- polar orthorhombic (Pca21) HfO2 with Y on 6.25% of the cation sites and P on 6.25% of the cation sites, stress-free, one quasi-random Hf28Y2P2O64 cell, uniform polarization reversal through the tetragonal structure: HSE06 on r²SCAN+rVV10 geometries (remark: the tetragonal structure is distorted) computed bandgap (at the transition state) 5.64 eV
- TiO2 in the rutile structure with Ti partially replaced by Zn and Ta (4 and 8, respectively, in 12 formula units), energetically most favorable arrangement found, stress-free cell (P42/mnm): HSE06 on r²SCAN+rVV10 geometries (remark: not checked against measurements) computed bandgap 4.52 eV
- (Y, Al) co-substituted perovskite BaTiO3 (4 Y on Ba sites and 4 Al on Ti sites per 8 formula units), P1, one SQS, σ_ij = 0: DD-PBE0 on r²SCAN+rVV10 geometries (remark: not checked against measurements) computed bandgap 4.22 eV